compound	system	functional	remark	result
non-crystalline In-Ga oxide of metal composition In:Ga = 1:5	O atom (neighbours Ga at 1.85 Å (which has 4 O), Ga at 1.93 Å (5 O), Ga at 1.96 Å (5 O)), pristine, quenched model 1, 1 eV broadening, energies calibrated against the measured ZnO peak	r2SCAN with half a core hole	not checked against measurements; a learned potential made the glass	O K-edge XAS peak cross-section (1st of 3 peaks) 1.17 Mb; O K-edge absorption cross section at the 2nd of 3 peaks 0.87 Mb; σ_peak (O K-edge XAS, peak 3 of 3) 0.68 Mb
a-InGaZnO4 obtained at a quenching rate of 270 K ps⁻¹	O atom (neighbours Zn at 1.98 Å (which has 4 O), Zn at 2.11 Å (3 O), In at 2.13 Å (6 O), In at 2.16 Å (5 O); 2.82 Å from the defect) at an O vacancy (charge 0; the missing O was bonded to 2 In and 1 Zn; nearest metals Zn at 1.7 Å, In at 1.8 Å, In at 2.3 Å, Ga at 3.2 Å and Ga at 3.2 Å), broadening = 1 eV, energy calibrated to expt. ZnO peak	r2SCAN with half a core hole	not checked against measurements; a learned potential made the glass	O K-edge XAS peak cross-section (1st of 2 peaks) 0.86 Mb; O K-edge absorption cross section at the 2nd of 2 peaks 1.05 Mb
non-crystalline Ga-Zn oxide of metal composition Ga:Zn = 1:5	O atom (neighbours Ga at 2.03 Å (which has 5 O), Zn at 2.03 Å (4 O), Zn at 2.07 Å (4 O), Zn at 2.12 Å (4 O)), pristine, quenched model 6, 1 eV broadening, energies calibrated against the measured ZnO peak	r2SCAN with half a core hole	not checked against measurements; a learned potential made the glass	O K-edge XAS peak cross-section (1st of 2 peaks) 1.30 Mb; O K-edge absorption cross section at the 2nd of 2 peaks 0.68 Mb
amorphous Ga-Zn oxide (Ga:Zn = 1:1)	O atom (of a hydroxyl; neighbours Ga at 1.85 Å (which has 4 O), Zn at 1.97 Å (4 O); H at 0.984 Å; 0.98 Å from the defect) at interstitial H (charge +1; as a hydroxyl; nearest metals Ga at 2.4 Å, Zn at 2.5 Å, Ga at 2.6 Å, Zn at 3.1 Å and Zn at 3.1 Å), 1 eV broadening, energy scale calibrated to ZnO's measured peak	r2SCAN with a full core hole	not checked against measurements; a learned potential made the glass; includes a lasting rearrangement of the glass	O K-edge XAS cross section at the maximum of the sole peak 1.63 Mb
amorphous In-Ga-Zn oxide (In:Ga:Zn = 2:1:3)	O atom (neighbours Zn at 1.93 Å (which has 4 O), Zn at 1.96 Å (4 O), Zn at 2.00 Å (4 O), In at 2.29 Å (5 O); 2.48 Å from the defect) at an O vacancy (charge +2; the missing O was bonded to 1 In, 1 Ga and 2 Zn; nearest metals Zn at 2.1 Å, Zn at 2.1 Å, In at 2.4 Å, Ga at 2.6 Å and In at 3.0 Å), 1 eV broadening, energy scale calibrated to ZnO's measured peak	LAK with a full core hole on r2SCAN geometries	not checked against measurements; a learned potential made the glass	O K-edge XAS peak cross-section (1st of 2 peaks) 1.12 Mb; O K-edge absorption cross section at the 2nd of 2 peaks 0.55 Mb
amorphous oxide with a metal composition of In:Ga:Zn = 1:1:2	O atom (neighbours Zn at 1.87 Å (which has 3 O), Zn at 1.96 Å (4 O), Zn at 1.97 Å (5 O), In at 2.26 Å (5 O); 2.96 Å from the defect) at an O vacancy (charge +2; the missing O was bonded to 1 Ga and 2 Zn; nearest metals Zn at 2.4 Å, Zn at 2.5 Å, Ga at 3.0 Å, Zn at 3.1 Å and Ga at 3.3 Å), broadening = 1 eV, energy calibrated to expt. ZnO peak	r2SCAN with a full core hole	not checked against measurements; a learned potential made the glass	O K-edge XAS peak cross-section (1st of 3 peaks) 0.97 Mb; O K-edge absorption cross section at the 2nd of 3 peaks 0.51 Mb; σ_peak (O K-edge XAS, peak 3 of 3) 0.58 Mb
non-crystalline In-Ga oxide of metal composition In:Ga = 3:1	O atom (neighbours Ga at 1.95 Å (which has 6 O), In at 2.00 Å (4 O), In at 2.08 Å (5 O)), pristine, quenched model 5, 1 eV broadening, energies calibrated against the measured ZnO peak	r2SCAN with a full core hole	not checked against measurements; a learned potential made the glass	O K-edge XAS peak cross-section (1st of 5 peaks) 0.64 Mb; O K-edge absorption cross section at the 2nd of 5 peaks 0.81 Mb; σ_peak (O K-edge XAS, peak 3 of 5) 0.62 Mb; absolute height of the 4th of 5 oxygen K-edge XAS peaks 0.66 Mb; absolute height of the 5th of 5 oxygen K-edge XAS peaks 0.45 Mb
non-crystalline In-Ga oxide of metal composition In:Ga = 1:2	O atom (neighbours Ga at 1.85 Å (which has 4 O), Ga at 1.89 Å (5 O), In at 2.28 Å (6 O)), pristine, quenched model 1, 1 eV broadening, energies calibrated against the measured ZnO peak	LAK with a full core hole on r2SCAN geometries	not checked against measurements; a learned potential made the glass	O K-edge XAS peak cross-section (1st of 2 peaks) 1.08 Mb; O K-edge absorption cross section at the 2nd of 2 peaks 0.84 Mb
non-crystalline Ga-Zn oxide of metal composition Ga:Zn = 5:1	O atom (of a hydroxyl; neighbours Ga at 1.85 Å (which has 4 O), Zn at 2.12 Å (4 O); H at 0.982 Å; 0.98 Å from the defect) at interstitial H (charge +1; as a hydroxyl; nearest metals Ga at 2.3 Å, Zn at 2.4 Å, Zn at 2.8 Å, Ga at 3.0 Å and Ga at 3.3 Å), broadening = 1 eV, energy calibrated to expt. ZnO peak	r2SCAN with half a core hole	not checked against measurements; a learned potential made the glass	O K-edge XAS peak cross-section (1st of 2 peaks) 1.13 Mb; O K-edge absorption cross section at the 2nd of 2 peaks 1.43 Mb
amorphous Ga-Zn oxide (Ga:Zn = 1:2)	O atom (neighbours Ga at 1.90 Å (which has 4 O), Ga at 2.00 Å (5 O), Zn at 2.03 Å (4 O), Zn at 2.09 Å (4 O)), defect-free, quenched sample 4, 1 eV broadening, energy scale calibrated to ZnO's measured peak	LAK with a full core hole on r2SCAN geometries	not checked against measurements; a learned potential made the glass	O K-edge XAS peak cross-section (1st of 2 peaks) 1.02 Mb; O K-edge absorption cross section at the 2nd of 2 peaks 0.94 Mb
amorphous oxide with a metal composition of In:Ga:Zn = 2:3:1	O atom (neighbours In at 2.05 Å (which has 5 O), In at 2.16 Å (5 O), In at 2.17 Å (6 O)), pristine, quenched model 8, 1 eV broadening, energies calibrated against the measured ZnO peak	LAK with a full core hole on r2SCAN geometries	not checked against measurements; a learned potential made the glass	O K-edge XAS peak cross-section (1st of 3 peaks) 0.98 Mb; O K-edge absorption cross section at the 2nd of 3 peaks 0.80 Mb; σ_peak (O K-edge XAS, peak 3 of 3) 0.83 Mb
amorphous oxide with a metal composition of In:Ga:Zn = 3:2:1	O atom (neighbours Ga at 1.88 Å (which has 4 O), Zn at 2.07 Å (4 O), In at 2.10 Å (4 O), Zn at 2.49 Å (5 O); 2.48 Å from the defect) at an O vacancy (charge +2; the missing O was bonded to 1 In, 1 Ga and 2 Zn; nearest metals In at 2.2 Å, Zn at 2.3 Å, Ga at 2.5 Å, Zn at 2.6 Å and In at 3.6 Å), broadening = 1 eV, energy calibrated to expt. ZnO peak	r2SCAN with a full core hole	not checked against measurements; a learned potential made the glass; includes a lasting rearrangement of the glass	O K-edge XAS peak cross-section (1st of 2 peaks) 1.37 Mb; O K-edge absorption cross section at the 2nd of 2 peaks 0.74 Mb
amorphous In-Zn oxide (In:Zn = 5:1)	O atom (neighbours Zn at 2.01 Å (which has 3 O), In at 2.05 Å (6 O), Zn at 2.09 Å (4 O), In at 2.18 Å (6 O); 2.76 Å from the defect) at an O vacancy (charge 0; the missing O was bonded to 1 In and 2 Zn; nearest metals Zn at 1.6 Å, Zn at 1.6 Å, In at 1.8 Å, In at 3.1 Å and In at 3.6 Å), 1 eV broadening, energy scale calibrated to ZnO's measured peak	r2SCAN with a full core hole	not checked against measurements; a learned potential made the glass	O K-edge XAS peak cross-section (1st of 2 peaks) 1.06 Mb; O K-edge absorption cross section at the 2nd of 2 peaks 0.80 Mb
non-crystalline In-Zn oxide of metal composition In:Zn = 2:1	O atom (of a hydroxyl; neighbours Zn at 1.96 Å (which has 4 O), In at 2.18 Å (6 O); H at 0.979 Å; 0.98 Å from the defect) at interstitial H (charge +1; as a hydroxyl; nearest metals Zn at 2.4 Å, Zn at 2.5 Å, In at 2.6 Å, Zn at 2.6 Å and Zn at 3.0 Å), broadening = 1 eV, energy calibrated to expt. ZnO peak	r2SCAN with half a core hole	not checked against measurements; a learned potential made the glass	O K-edge XAS peak cross-section (1st of 3 peaks) 1.01 Mb; O K-edge absorption cross section at the 2nd of 3 peaks 1.09 Mb; σ_peak (O K-edge XAS, peak 3 of 3) 1.13 Mb
non-crystalline In-Ga oxide of metal composition In:Ga = 2:1	O atom (neighbours Ga at 1.97 Å (which has 4 O), In at 2.17 Å (5 O), In at 2.22 Å (6 O), In at 2.24 Å (5 O); 2.65 Å from the defect) at an O vacancy (charge 0; the missing O was bonded to 4 In; nearest metals In at 1.8 Å, In at 1.9 Å, In at 2.4 Å, In at 2.5 Å and Ga at 3.5 Å), broadening = 1 eV, energy calibrated to expt. ZnO peak	r2SCAN with a full core hole	not checked against measurements; a learned potential made the glass	O K-edge XAS peak cross-section (1st of 3 peaks) 1.57 Mb; O K-edge absorption cross section at the 2nd of 3 peaks 0.56 Mb; σ_peak (O K-edge XAS, peak 3 of 3) 0.69 Mb
amorphous oxide with a metal composition of In:Ga:Zn = 1:1:4	O atom (neighbours Zn at 1.91 Å (which has 4 O), Zn at 2.00 Å (4 O), Zn at 2.11 Å (4 O), In at 2.16 Å (6 O)), pristine, quenched model 5, 1 eV broadening, energies calibrated against the measured ZnO peak	LAK with a full core hole on r2SCAN geometries	not checked against measurements; a learned potential made the glass	O K-edge XAS cross section at the maximum of the sole peak 1.24 Mb
amorphous In2O3	O atom (neighbours In at 2.08 Å (which has 5 O), In at 2.17 Å (6 O), In at 2.20 Å (6 O), In at 2.58 Å (6 O)), defect-free, quenched sample 5, 1 eV broadening, energy scale calibrated to ZnO's measured peak	LAK with a full core hole on r2SCAN geometries	not checked against measurements; a learned potential made the glass	O K-edge XAS peak cross-section (1st of 2 peaks) 1.07 Mb; O K-edge absorption cross section at the 2nd of 2 peaks 0.76 Mb
amorphous oxide with a metal composition of In:Ga:Zn = 1:4:1	O atom (neighbours Ga at 1.80 Å (which has 4 O), Ga at 1.81 Å (4 O), Ga at 2.03 Å (6 O)), pristine, quenched model 6, 1 eV broadening, energies calibrated against the measured ZnO peak	r2SCAN with a full core hole	not checked against measurements; a learned potential made the glass	O K-edge XAS peak cross-section (1st of 2 peaks) 1.35 Mb; O K-edge absorption cross section at the 2nd of 2 peaks 0.82 Mb
amorphous oxide with a metal composition of In:Ga:Zn = 1:3:6	O atom (neighbours Zn at 1.88 Å (which has 3 O), Ga at 1.94 Å (4 O), Zn at 2.04 Å (4 O), Zn at 2.22 Å (4 O); 2.75 Å from the defect) at an O vacancy (charge +2; the missing O was bonded to 4 Zn; nearest metals Zn at 2.1 Å, Zn at 2.6 Å, Zn at 2.8 Å, Zn at 2.9 Å and Ga at 3.5 Å), broadening = 1 eV, energy calibrated to expt. ZnO peak	r2SCAN with a full core hole	not checked against measurements; a learned potential made the glass	O K-edge XAS peak cross-section (1st of 3 peaks) 1.17 Mb; O K-edge absorption cross section at the 2nd of 3 peaks 0.86 Mb; σ_peak (O K-edge XAS, peak 3 of 3) 0.51 Mb
amorphous oxide with a metal composition of In:Ga:Zn = 1:3:2	O atom (neighbours Ga at 1.92 Å (which has 4 O), Ga at 1.97 Å (4 O), In at 2.18 Å (5 O); 2.51 Å from the defect) at an O vacancy (charge +2; the missing O was bonded to 1 In and 2 Ga; nearest metals Ga at 2.3 Å, In at 2.3 Å, Ga at 2.8 Å, Ga at 3.2 Å and Ga at 3.2 Å), broadening = 1 eV, energy calibrated to expt. ZnO peak	r2SCAN with a full core hole	not checked against measurements; a learned potential made the glass	O K-edge XAS peak cross-section (1st of 5 peaks) 1.17 Mb; O K-edge absorption cross section at the 2nd of 5 peaks 0.72 Mb; σ_peak (O K-edge XAS, peak 3 of 5) 0.69 Mb; absolute height of the 4th of 5 oxygen K-edge XAS peaks 0.64 Mb; absolute height of the 5th of 5 oxygen K-edge XAS peaks 0.57 Mb
non-crystalline In-Zn oxide of metal composition In:Zn = 1:3	O atom (neighbours Zn at 1.96 Å (which has 4 O), Zn at 2.00 Å (5 O), In at 2.10 Å (5 O), In at 2.47 Å (6 O)), pristine, quenched model 7, 1 eV broadening, energies calibrated against the measured ZnO peak	r2SCAN with a full core hole	not checked against measurements; a learned potential made the glass	O K-edge XAS peak cross-section (1st of 2 peaks) 1.11 Mb; O K-edge absorption cross section at the 2nd of 2 peaks 0.43 Mb
amorphous oxide with a metal composition of In:Ga:Zn = 5:1:6	O atom (neighbours In at 2.03 Å (which has 5 O), In at 2.05 Å (5 O), In at 2.24 Å (6 O)), pristine, quenched model 6, 1 eV broadening, energies calibrated against the measured ZnO peak	LAK with a full core hole on r2SCAN geometries	not checked against measurements; a learned potential made the glass	O K-edge XAS peak cross-section (1st of 3 peaks) 0.86 Mb; O K-edge absorption cross section at the 2nd of 3 peaks 0.78 Mb; σ_peak (O K-edge XAS, peak 3 of 3) 0.34 Mb
amorphous oxide with a metal composition of In:Ga:Zn = 2:1:2	O atom (neighbours Zn at 2.01 Å (which has 4 O), In at 2.03 Å (4 O), In at 2.10 Å (5 O)), pristine, quenched model 6, 1 eV broadening, energies calibrated against the measured ZnO peak	r2SCAN with half a core hole	not checked against measurements; a learned potential made the glass	O K-edge XAS peak cross-section (1st of 5 peaks) 1.01 Mb; O K-edge absorption cross section at the 2nd of 5 peaks 0.77 Mb; σ_peak (O K-edge XAS, peak 3 of 5) 0.95 Mb; absolute height of the 4th of 5 oxygen K-edge XAS peaks 0.52 Mb; absolute height of the 5th of 5 oxygen K-edge XAS peaks 0.53 Mb
amorphous oxide with a metal composition of In:Ga:Zn = 3:1:1	O atom (neighbours Ga at 1.82 Å (which has 4 O), In at 2.08 Å (6 O), In at 2.13 Å (5 O)), pristine, quenched model 6, 1 eV broadening, energies calibrated against the measured ZnO peak	r2SCAN with half a core hole	not checked against measurements; a learned potential made the glass	O K-edge XAS peak cross-section (1st of 4 peaks) 1.03 Mb; O K-edge absorption cross section at the 2nd of 4 peaks 0.89 Mb; σ_peak (O K-edge XAS, peak 3 of 4) 0.92 Mb; absolute height of the 4th of 4 oxygen K-edge XAS peaks 0.77 Mb
non-crystalline In-Zn oxide of metal composition In:Zn = 1:5	O atom (neighbours Zn at 2.11 Å (which has 5 O), In at 2.15 Å (5 O), In at 2.19 Å (6 O), In at 2.25 Å (6 O)), defect-free, quenched sample 1, rearranged to a lower-energy structure, broadened by 1 eV, energy axis aligned to the experimental ZnO peak	r2SCAN with half a core hole	not checked against measurements; a learned potential made the glass	O K-edge XAS peak cross-section (1st of 3 peaks) 1.11 Mb; O K-edge absorption cross section at the 2nd of 3 peaks 1.00 Mb; σ_peak (O K-edge XAS, peak 3 of 3) 0.72 Mb
amorphous In-Zn oxide (In:Zn = 1:1)	O atom (of a hydroxyl; neighbours Zn at 2.06 Å (which has 5 O), Zn at 2.14 Å (6 O), In at 2.18 Å (6 O); H at 0.972 Å; 0.97 Å from the defect) at interstitial H (charge +1; as a hydroxyl; nearest metals Zn at 2.5 Å, Zn at 2.5 Å, Zn at 2.5 Å, In at 2.7 Å and In at 2.8 Å), 1 eV broadening, energy scale calibrated to ZnO's measured peak	r2SCAN with a full core hole	not checked against measurements; a learned potential made the glass; includes a lasting rearrangement of the glass	O K-edge XAS peak cross-section (1st of 2 peaks) 1.32 Mb; O K-edge absorption cross section at the 2nd of 2 peaks 0.85 Mb
amorphous oxide with a metal composition of In:Ga:Zn = 3:1:2	O atom (neighbours Ga at 1.87 Å (which has 4 O), Zn at 2.19 Å (4 O), In at 2.31 Å (5 O), In at 2.35 Å (5 O); 2.79 Å from the defect) at an O vacancy (charge +2; the missing O was bonded to 3 In and 1 Zn; nearest metals In at 2.4 Å, In at 2.4 Å, In at 2.4 Å, Zn at 2.9 Å and In at 3.2 Å), broadening = 1 eV, energy calibrated to expt. ZnO peak	LAK with a full core hole on r2SCAN geometries	not checked against measurements; a learned potential made the glass	O K-edge XAS peak cross-section (1st of 3 peaks) 1.06 Mb; O K-edge absorption cross section at the 2nd of 3 peaks 0.47 Mb; σ_peak (O K-edge XAS, peak 3 of 3) 0.50 Mb
amorphous oxide with a metal composition of In:Ga:Zn = 5:1:3	O atom (neighbours Zn at 2.01 Å (which has 5 O), In at 2.10 Å (6 O), In at 2.10 Å (5 O), In at 2.27 Å (6 O)), pristine, quenched model 6, 1 eV broadening, energies calibrated against the measured ZnO peak	r2SCAN with a full core hole	not checked against measurements; a learned potential made the glass	O K-edge XAS peak cross-section (1st of 4 peaks) 0.75 Mb; O K-edge absorption cross section at the 2nd of 4 peaks 0.95 Mb; σ_peak (O K-edge XAS, peak 3 of 4) 0.74 Mb; absolute height of the 4th of 4 oxygen K-edge XAS peaks 0.51 Mb
non-crystalline Ga2O3	O atom (neighbours Ga at 1.87 Å (which has 4 O), Ga at 1.91 Å (3 O), Ga at 1.95 Å (5 O); 3.55 Å from the defect) at an O vacancy (charge 0; the missing O was bonded to 4 Ga; nearest metals Ga at 2.0 Å, Ga at 2.1 Å, Ga at 2.3 Å, Ga at 2.3 Å and Ga at 3.1 Å), broadening = 1 eV, energy calibrated to expt. ZnO peak	r2SCAN with a full core hole	not checked against measurements; a learned potential made the glass	O K-edge XAS peak cross-section (1st of 2 peaks) 1.30 Mb; O K-edge absorption cross section at the 2nd of 2 peaks 0.82 Mb